Computed values

Calculations on a Cl atom (bonded to 3 Rh of the surface; one of 2 alike) of reacted InCl3 (split into ClIn (on Rh) and 2 × Cl (on Rh)) on bare Rh(111) (coverage 1.01 per nm²) with r²SCAN+rVV10 (remark: other products may be lower) yield a shortest Cl(adsorbate)–Rh(surface) bond length of 2.41 Å, a longest Cl–Rh(surf) bond length of 2.43 Å and a vertical distance above the highest heavy atom of the adsorbate-free surface of 1.9 Å.